First-principles data

We ran ωB97M-V//ωB97X-D3(BJ) on the precursor complex in the gas-phase ligand metathesis of NbI5 with AlCl3 giving NbClI4 and AlCl2I (singlet) (remark: not checked against measurements) and found that its enthalpy at 298 K relative to the separated reactants is -61.3 kJ/mol.